r²SCAN run on silicon interstitial in amorphous WSi2, largest-void insertion with ionic relaxation, mean of the per-site values (remark: a learned potential made the glass) finished: atoms-in-molecules (AIM) charge on Si in its relaxed site = -0.06 e, volume of the Bader basin of Si at its resting site = 14.4 Å3, magnetic moment of Si at rest = 0.0 μB, nearest-neighbour distance from Si at its equilibrium position = 2.38 Å
B2GP-PLYP-D3(BJ)//ωB97X-D3(BJ) run on gas-phase dissociation NiCl2(NMe3) → NiCl2 + NMe3 (remark: not checked against measurements) finished: D_0 = 1.49 eV